Simulation summary

optB88-vdW predicts that CoRu$_2$ (Fm$\bar{3}$m) has a total magnetic moment per atom of 0.47 μB per atom.